crystal  case  method  remark  result
α-cristobalite SiO2(101) with 4.9 single silanols per nm²  C atom (in C8H17CoN2; bonded to 3 H and C; C-C 1.50 Å) of the adsorbed product of the step O-H* + Co(iPr-amd)2 → O-Co(iPr-amd)* + HiPr-amd (iPr-amd = N,N'-diisopropylacetamidinato), coverage 0.61 per nm²  r²SCAN on r²SCAN+rVV10 geometries  the product may have lower forms  Bader charge of C (ground state) 0.02 e; Bader charge of C (with the core hole, counting its charge) -1.11 e; adsorbate's gain of Bader electrons with the core hole (which overstates the charge transfer) 0.12
hydroxylated (-111) surface of monoclinic HfO2 with 2.3 terminal and 2.3 bridging OH groups per nm²  C atom (in C6H19N3OTa; bonded to 3 H and N; one of 6 alike) of the adsorbed product of the step O-Ta(NMe2)4* + H2O → O-Ta(NMe2)3(OH)* + HNMe2 (earlier: Ta(NMe2)5 binds at O-H and loses NMe2 as HNMe2), surface concentration Γ = 0.76 nm⁻²  r²SCAN on r²SCAN+rVV10 geometries  the product may have lower forms  Bader charge of C (ground state) 0.35 e; Bader charge of C (with the core hole, counting its charge) -0.74 e; adsorbate's gain of Bader electrons with the core hole (which overstates the charge transfer) 0.14; range of the initial-state C 1s shifts over the like atoms (highest less lowest) 0.42 eV
Ge(100)-(2×1) with the dangling bond of every dimer atom saturated by one Cl  C atom (in C8H24HfN4; bonded to 3 H and N; C-N 1.48 Å; one of 2 alike) of reacted Hf(NMe2)4 (turned into C8H24ClHfN4 (with Cl from the slab, on Ge)), surface concentration Γ = 0.78 nm⁻²  r²SCAN on r²SCAN+rVV10 geometries  other products may be lower  Bader charge of C (ground state) 0.26 e; Bader charge of C (with the core hole, counting its charge) -0.82 e; adsorbate's gain of Bader electrons with the core hole (which overstates the charge transfer) 0.20; range of the initial-state C 1s shifts over the like atoms (highest less lowest) 0.18 eV
bare Cu(111)  C atom (bonded to N and 3 C; one of 2 alike) of intact adsorbed SiH2(NHtBu)2, coverage 0.67 per nm²  r²SCAN on r²SCAN+rVV10 geometries  -  Bader charge of C (ground state) 0.41 e; range of the initial-state C 1s shifts over the like atoms (highest less lowest) 0.19 eV
pristine (0001) facet of α-phase Al2O3  C atom (bonded to 3 H and C; C-C 1.54 Å) of intact adsorbed Ta(NtBu)(NEt2)3, surface concentration Γ = 0.73 nm⁻²  r²SCAN on r²SCAN+rVV10 geometries  partly dissociated, with a bond stretched by over 18%  Bader charge of C (ground state) -0.07 e; Bader charge of C (with the core hole, counting its charge) -1.15 e; adsorbate's gain of Bader electrons with the core hole (which overstates the charge transfer) 0.13
OH- and H-passivated Si(100)-2×1 (one of each per dimer, OH lining one side of the row and H the other)  C atom (in a molecule with no bond to the surface; bonded to H, C and N; C-C 1.37 Å, C-N 1.38 Å) of intact adsorbed imidazole, surface concentration Γ = 0.85 nm⁻²  r²SCAN on r²SCAN+rVV10 geometries  the surface is metastable, as it has a lower form  Bader charge of C (ground state) 0.59 e; Bader charge of C (with the core hole, counting its charge) -0.76 e; adsorbate's gain of Bader electrons with the core hole (which overstates the charge transfer) 0.09
bare hexagonal La2O3(0001)  C atom (bonded to 3 H and C) of intact adsorbed acetic acid, coverage 0.83 per nm²  r²SCAN on r²SCAN+rVV10 geometries  at best metastable, as a reacted form is lower; a little less sure, as it converged slowly  Bader charge of C (with the core hole, counting its charge) -1.08 e; adsorbate's gain of Bader electrons with the core hole (which overstates the charge transfer) 0.20
hydroxylated bixbyite In2O3(111), with 3.4 bridging OH per nm²  C atom (in C4H10Ga; bonded to 2 H, C and Ga; C-C 1.53 Å, C-Ga 1.98 Å) of the adsorbed product of the step O-H* + GaEt3 → O-GaEt2* + C2H6, coverage 0.56 per nm²  r²SCAN on r²SCAN+rVV10 geometries  the product may have lower forms  Bader charge of C (ground state) -0.34 e; Bader charge of C (with the core hole, counting its charge) -1.16 e; adsorbate's gain of Bader electrons with the core hole (which overstates the charge transfer) 0.15
bare Al(111)  C atom (in C5H7O2; bonded to O and 2 C; one of 2 alike) of the adsorbed product of the step Cu(acac)2 → Cu(acac)* + acac*, coverage 0.91 per nm²  r²SCAN on r²SCAN+rVV10 geometries  the product may have lower forms  Bader charge of C (ground state) 0.72 e; Bader charge of C (with the core hole, counting its charge) -0.46 e; adsorbate's gain of Bader electrons with the core hole (which overstates the charge transfer) 1.16
AlN(0001) with 3/4 ML of F (1 ML = one per top-layer Al atom)  C atom (bonded to 3 H and Ga, and to Al of the surface; C-Ga 2.10 Å, C-surface Al 2.08 Å) of intact adsorbed GaMe3, surface concentration Γ = 1.00 nm⁻²  r²SCAN on r²SCAN+rVV10 geometries  the slab has an unscreened polarization field; at best metastable, as a reacted form is lower; a bond of the surface opens  Bader charge of C (ground state) -0.95 e; Bader charge of C (with the core hole, counting its charge) -1.50 e; adsorbate's gain of Bader electrons with the core hole (which overstates the charge transfer) 0.19
bare Ta(110)  C atom (in C10H8Mg; bonded to H and 2 C, and to 3 Ta of the surface) of reacted MgCp2 (split into C10H8Mg (on Ta) and 2 × H (on Ta)), coverage 0.81 per nm²  r²SCAN on r²SCAN+rVV10 geometries  other products may be lower  Bader charge of C (ground state) -0.51 e; Bader charge of C (with the core hole, counting its charge) -1.23 e; adsorbate's gain of Bader electrons with the core hole (which overstates the charge transfer) 0.76
bare monoclinic ZrO2(-111)  C atom (in C2H6ClSi; bonded to 3 H and Si; one of 2 alike) of reacted SiMe2Cl2 (split into C2H6ClSi (on O and Zr) and Cl (on Zr)), coverage 0.75 per nm²  r²SCAN on r²SCAN+rVV10 geometries  other products may be lower  Bader charge of C (ground state) -0.77 e; Bader charge of C (with the core hole, counting its charge) -1.44 e; adsorbate's gain of Bader electrons with the core hole (which overstates the charge transfer) 0.14; range of the initial-state C 1s shifts over the like atoms (highest less lowest) 0.10 eV
Si0.5Ge0.5(100)-(2×1):H with one H per dimer atom  C atom (in C9H21O3Ti; bonded to H, O and 2 C; one of 3 alike) of the adsorbed product of the step Si-H* + Ti(OiPr)4 → Si-Ti(OiPr)3* + iPrOH, surface concentration Γ = 0.82 nm⁻²  r²SCAN on r²SCAN+rVV10 geometries  one random arrangement of the alloy; the product may have lower forms  Bader charge of C (ground state) 0.53 e; Bader charge of C (with the core hole, counting its charge) -0.54 e; adsorbate's gain of Bader electrons with the core hole (which overstates the charge transfer) 0.20; range of the initial-state C 1s shifts over the like atoms (highest less lowest) 0.21 eV
Ir(111), with a quarter layer of O in fcc hollows (2×2)  C atom (bonded to 3 H and Si; one of 3 alike) of intact adsorbed SiMe3F, coverage 0.98 per nm²  r²SCAN on r²SCAN+rVV10 geometries  the hole is probably overscreened in this small cell  Bader charge of C (with the core hole, counting its charge) -1.42 e; adsorbate's gain of Bader electrons with the core hole (which overstates the charge transfer) 0.15
(0001)-oriented β-Si3N4 with surface concentrations of 6.0 × 10¹⁴ OH/cm² and 6.0 × 10¹⁴ NH/cm²  C atom (in C11H24N3Zr; bonded to H, 2 C and Zr; one of 5 alike) of reacted ZrCp(NMe2)3 (turned into C11H24N3Zr (with H from the slab, on O)), surface concentration Γ = 0.67 nm⁻²  r²SCAN on r²SCAN+rVV10 geometries  the surface is metastable, as it has a lower form; other products may be lower  Bader charge of C (ground state) -0.16 e; Bader charge of C (with the core hole, counting its charge) -1.27 e; adsorbate's gain of Bader electrons with the core hole (which overstates the charge transfer) 0.09; range of the initial-state C 1s shifts over the like atoms (highest less lowest) 0.20 eV
clean diamond(100)-(2×1) surface with symmetric dimers  surface C atom (bonded to 3 C, and to C of the adsorbate; 0.2 Å above the adsorbate-free surface's top heavy atom) beside reacted SiMe3(NMe2) (split into C4H12NSi (on C) and CH3 (on C)), surface concentration Γ = 0.99 nm⁻²  r²SCAN on r²SCAN+rVV10 geometries  other products may be lower  Bader charge of C (ground state) 0.05 e; Bader charge of C (with the core hole, counting its charge) -0.89 e